DFT results

- cleavage of the GeHF2–H bond in gas-phase GeH2F2: ωB97M-V//ωB97X-D3(BJ) (remark: not checked against measurements) bond strength (BDE, 0 K) 3.49 eV
- amorphous HfO2 between TiN(001) electrodes with 5.2 more O per nm², N atom (bonded to 5 Ti at 2.07 to 2.18 Å; 2.7 Å from the defect's centre; in the electrode's outer plane) at Ti on Hf's site (2.6 Å into the amorphous HfO2 from the electrode's outer plane) in a stack: DFT (r2SCAN) (remark: one small model of the interface; the stack has a lower, rebuilt form) q_Bader(N) in the ground state -1.70 e
- Ti(NMe2)4 adsorbed on AlN(0001), with NH2 on three in four of the top Al atoms and NH3 on the rest, coverage 1.00 per nm², intact: r2SCAN+rVV10 (remark: the slab has an unscreened polarization field) minimum nonbonded H(ads)···H(surf) distance 2.22 Å, largest change in Ti-N bond length on adsorption 0.024 Å, largest change in C-H bond length on adsorption 0.011 Å
- reaction Cu(P(CH3)3)(acac)* → Cu(P(CH3)3)* + acac* on Al-terminated θ-CuAl2(001), acac: acetylacetonate: optB88-vdW//rev-vdW-DF2 (remark: the same calculation in rev-vdW-DF2 missed its lab check; a bond is so stretched that an adsorbate may be little more than its pieces; the barrier may be too low, as DFT didn't follow the whole path) ETS − EIS, with the adsorbed reactant as initial state 0.19 eV
- isolated Mg⁰–Te⁰ atom pair, lowest electronic state found, head-on collision, by centre-of-mass energy: scalar-relativistic ωB97M-V (remark: not checked against measurements) apsis of the collision at 1000 eV 0.531 Å
- slab model of the monoclinic Hf0.5Zr0.5O2 (100) surface (P21/c, free-standing, 6 cation layers), Hf and Zr in alternate planes, with 2 HCl taken up on each face per 27 Å² cell: HSE06 on r2SCAN+rVV10 geometries (remark: not checked against measurements; sensitive to the arrangement of H; the k-mesh can miss a band edge) ionization energy averaged over both surfaces 8.57 eV, electron affinity referenced to the mean vacuum level of the two surfaces 3.91 eV, theoretical bandgap energy (counting any surface states) 4.66 eV
- CaSi (Cmcm), 0.2 at.% excess Si: PBEsol + transition-state theory with r2SCAN vibrations (remark: the same calculation in r2SCAN missed its lab check on diffusion in compounds; a lower path may exist) activation energy for net-transport (non-tracer) diffusion of Ca along the c axis at 300 °C 1.15 eV, log10 D_Ca (cm²/s) at 100 °C, ∥ c, net transport, not tracer -21.5, log10 D_Ca (cm²/s) at 300 °C, ∥ c, net transport, not tracer -16.1, log10 D_Ca (cm²/s) at 400 °C, ∥ c, net transport, not tracer -14.6
- C2H2* → CHC* + H* on Mo(111): rev-vdW-DF2 (remark: not checked against measurements) reaction energy for separately adsorbed reactants and products -0.32 eV
- Li2RhGa (F-43m): LAK (remark: not checked against measurements) SF, summed over both spins 32.4 Å⁻², Fermi velocity averaged over the Fermi surface 8.84 ×10⁵ m/s, electronic density of states at the Fermi energy, N(EF) 0.306 states/(eV atom)
- antipolar Pbca phase of Hf0.5Zr0.5O2 with Ca substituted on 3.12% of the cation sites and 1.56% of the O sites vacant for charge compensation, clamped to the polar phase's (111) plane at -3% biaxial strain, in its own lowest orientation, one quasi-random Zr16Hf15CaO63 cell: DFT (LDA) (remark: not checked against measurements) min(apc, bpc, cpc) 4.928 Å, middle pseudocubic lattice parameter 4.993 Å, longest pseudocubic lattice parameter 5.138 Å
- H loss from cyclo[CH2CH2CH2CH2CH2]* to the surface, giving cyclo[CH2CH2CH2CH2CH]* + H*, on W(110): optB88-vdW//rev-vdW-DF2 (remark: the same calculation in rev-vdW-DF2 missed its lab check) ETS − EIS, with the adsorbed reactant as initial state 0.67 eV, TS energy vs. gas-phase reactant 0.04 eV
- Al-doped, O-deficient anatase TiO2 (2 Al_Ti + 1 V_O in 8 f.u.), lowest arrangement found, (001) film at +2% biaxial strain, space group P-1, the ideal anatase cell's axes a ≤ b: r2SCAN+rVV10 (remark: not checked against measurements) length of lattice vector a 3.472 Å, b-axis lattice constant 3.695 Å, unit cell parameter c 10.172 Å, V_cell/Z 31.94 Å^3, maximum deviation of the cell angles from 90° 11.4 degrees